Within DFT-PBEsol, nickel atom in place of scandium at the Σ5 [001](210) symmetric tilt grain boundary in L12 Al3Sc (areal solute density 1/1.12 nm⁻²) (remark: not checked against measurements; the solute relaxes over 1 Å off that site) is found to have a segregation energy from a substitutional site in bulk Al3Sc (negative if bound) (most stable site) of -1.13 eV.
Within harmonic transition-state theory on RPBE//rev-vdW-DF2, Al(CH3)Cl2* → Al(CH3)Cl* + Cl* on Ru(0001) (remark: the path may not begin at the reactant's pose; no saddle, as the path falls straight to the products) is found to have a log10 of the backward rate constant in s⁻¹ (300 °C, per site at unit coverages) of 10.0 and a log10 of the reaction probability per collision from the gas (300 °C) of 0.0.
Within DFT-r2SCAN, interstitial H in amorphous In-Zn oxide (In:Zn = 1:1) (162-atom sample no. 6) (remark: a learned potential made the glass; not checked against measurements; the RPA puts such levels lower in energy) is found to have a transition level below conduction band (+1/-1, between each charge's most stable site, counting only the hydride at -1) of -1.02 eV.
Within DFT-HSE06, oxygen interstitial close to the amorphous Al2O3/amorphous InGa3Zn2O8 interface (1.6 Å from interface 2 in a-InGa3Zn2O8, bonded to 1 O for q = +2 and to 2 Ga + 1 Zn for q = -2) (remark: one site in one model; includes a wider rearrangement of the stack; not converged with the cell's size; this method missed its lab check) is found to have a transition level above valence band of amorphous InGa3Zn2O8 (+2/+1) of 1.19 eV, a transition level below conduction band of amorphous InGa3Zn2O8 (+2/+1) of 1.67 eV, a transition level above valence band of amorphous Al2O3 (+2/+1) of 0.81 eV and a transition level below conduction band of amorphous Al2O3 (+2/+1) of 4.63 eV.
The Si_{Ga}–Zn_{Ga} center in indium gallium zinc oxide (InGaZnO4) [P2/m, No. 10] (Ga and Zn ordered in rows, charge 0, atom: Si with 4 O at 1.64 to 1.68 Å, part of the defect) was studied in DFT-r2SCAN, where its Bader charge of Si (ground state) equals 3.20 e.
adsorbed SiCl3 on Mo(110) was studied in rev-vdW-DF2 (remark: some starts fell apart, so it may be short-lived), where its net Bader charge on the adsorbate equals -0.64 e, its work function change on adsorption (one adsorbate per 1.12 nm²) equals 0.15 eV and its highest harmonic wavenumber of the adsorbate equals 506 cm-1.
the gas-phase reaction TeMe(iPr) → TeMe + iPr was studied in a collision-limit estimate on ωB97M(2)//PBE0-D3(BJ) (remark: not checked against measurements; spin-orbit coupling is treated only roughly), where its log10 of an upper bound on the high-pressure rate constant in s⁻¹ (200 °C) equals -4.5, its log10 of an upper bound on the high-pressure rate constant in s⁻¹ (300 °C) equals -0.4 and its log10 of an upper bound on the high-pressure rate constant in s⁻¹ (400 °C) equals 2.4.
Within PBEsol ΔSCF on r2SCAN geometries, a Ti atom (bonded to 1 O at 1.90 Å and 6 N at 2.10 to 2.35 Å; bonded to the added O; 4.3 Å into the electrode from the electrode's outer plane) at interstitial O (3.2 Å into the electrode from the electrode's outer plane) in a stack of amorphous Al2O3 capacitor with TiN(001) electrodes and 5.2 excess O atoms per nm² (remark: atoms' shifts narrowly missed their lab check; one small model of the interface; the stack has a lower, rebuilt form) is found to have a core-level Ti 2p3/2 binding energy (from the Fermi level, calibrated to one measured line) of 455.78 eV, a core-level Ti 2p binding-energy shift (relative to the mean line inside the electrode without the defect) of 0.29 eV, an initial-state part of the Ti 2p shift (relative to the mean line inside the electrode without the defect) of 0.25 eV and a final-state (screening) part of the Ti 2p shift (relative to the mean line inside the electrode without the defect) of 0.04 eV.
An O atom (bonded to 3 Ga at 1.88 to 1.96 Å) in amorphous Ga2O3 (defect-free, quenched sample 2) was studied in DFT-r2SCAN (remark: such values missed their lab check; a learned potential made the glass), where its quadrupole coupling C_Q of ¹⁷O equals 5.58 MHz and its field-gradient asymmetry η equals 0.53.
the Si adatom on Si-terminated fluorite NiSi2(311) (ideal cut, lowest-energy termination) was studied in DFT-PBEsol (remark: the same calculation in r2SCAN missed its lab check on pure metals' adatoms; a lower path may exist; this ideal face wouldn't be stable in equilibrium), where its migration barrier (along [0-11]) equals 0.95 eV and its migration barrier (across [0-11]) equals 1.24 eV.
Within DFT-PBEsol, a 6-atom Cu cluster on bare hexagonal La2O3(0001) (most favorable adsorption geometry found, cluster unreacted with the surface) (remark: the same calculation in r2SCAN+rVV10 missed its lab check) is found to have a binding energy per atom against isolated adatoms (positive if bound) of 1.54 eV, an energy to detach one atom as an isolated adatom of 2.18 eV, an energy per atom relative to the bulk metal of 1.29 eV, a binding energy per atom against free atoms (positive if bound) of 2.79 eV, an energy to split into adsorbed clusters of 4 and 2 atoms of 1.93 eV and an energy to split into adsorbed clusters of 3 and 3 atoms of 2.59 eV.
Within DFT-PBEsol, perovskite SrHfO3 with 1 Ca for Hf and 1 O vacancy in 8 formula units (lowest arrangement found, stress-free, space group P1, pseudocubic axes a ≤ b ≤ c) (remark: the same calculation in PBEsol on the r2SCAN+rVV10 structure missed its lab check) is found to have an optical permittivity along a of 4.33, an optical permittivity along b of 4.26 and an optical permittivity along c of 4.30.